NbTaN₂ (space group P6̄m2, No. 187) / PET-OMat-S (machine-learned potential) / B0: 332 GPa
dhcp aluminum (space group P6₃/mmc, No. 194), (0001) facet, 16.2 Å thick layer / PBE+D3 / surface energy: 1.1 J/m^2 [observed: Al (Fm-3m): mean surface energy 0.98 J/m² (crystal-vapor)]
Ta2NbSi6 (space group C222) / PBE / avg. distance from Nb to its 10 NNs: 2.711 angstrom
MoSnS₄ (space group P6̄m2, No. 187), neutral missing sulfur atom (v_S) (next to 3 Mo), biaxial ε∥ = +2.4% on (0001), 24 atoms/cell / rev-vdW-DF2 / mean outward NN displacement Δr around the defect: 0.116 angstrom / largest atomic shift in the host crystal: 0.310 angstrom
WTa (space group Cmmm, No. 65), (100) facet, 8.1 Å thick layer / PBEsol (remark: doubtful: it includes the strain energy of another functional's geometry) / surface energy: 3.9 J/m^2
BiCu (space group P6₃/mmc, No. 194), (112̄0) facet, 8.7 Å thick layer / PBE+D3 / density of electronic states g(E) within roughly 0.2 eV on either side of the Fermi level: 0.365 states/eV per atom
SnZnPd₂La₂ (space group Pc, No. 7), neutral palladium antisite on the tin site (Pd_Sn), 24-atom supercell / PBEsol / density of electronic states g(E) within roughly 0.4 eV on either side of the Fermi level: 0.673 states/eV per atom
PbMgSSe (space group R3m, No. 160) / PBE / CBM effective mass: 0.29 m_e